Calculated properties

Q: What does r²SCAN+rVV10 give for Bi/Zn(0001) (single adatom)?
A: The shortest distance to an Zn atom at the most stable adsorption site is 2.71 Å, the h_ad at the global-minimum site (zero at the clean surface's outermost atom) is 2.21 Å, the Bader charge at the preferred adsorption site is -0.16 e and the magnitude of the adatom's Hirshfeld magnetic moment (spin only) at the lowest-energy site is 0.00 μ_B.